Simulation summary

Formula & Symmetry & Case & Method & Result \\
\hline
As$_2$ScTi$_3$ & I4mm & neutral arsenic antisite on the titanium site (5-fold site), periodic cell with 30 atoms & AM05 & electronic DOS in a window of about ±0.4 eV centered on the Fermi energy 0.853 states/eV per atom \\
Ca$_3$O$_6$Ta & R-3 & neutral calcium antisite on the tantalum site (site 2 of 2), periodic cell with 40 atoms & HSE06 & electronic DOS in a window of about ±0.4 eV centered on the Fermi energy 0.756 states/eV per atom \\
C$_8$MoSi$_7$ & I-4m2 & bismuth dopant on a silicon site (site 2 of 2), 1/14 substitution & r²SCAN & electronic DOS in a window of about ±0.4 eV centered on the Fermi energy 0.167 states/eV per atom; spin polarization near the Fermi level 2.34 %; net spin magnetization integrated over the cell 4.22 μB; largest local magnetic moment (spin contribution) 1.166 μB \\
Sc2PdCu & Fm-3m & neutral Sc vacancy, 32-atom cell & r2SCAN+rVV10 & electronic DOS in a window of about ±0.4 eV centered on the Fermi energy 0.657 states/eV per atom \\